MgPbSeS (P1) / DFT-LDA / mean electron effective mass: 0.32 m_e
Ta<sub>3</sub>NbVN<sub>5</sub> (P3m1) / DFT (PBEsol) (remark: without LO-TO splitting) / highest zone-center phonon frequency: 641 cm-1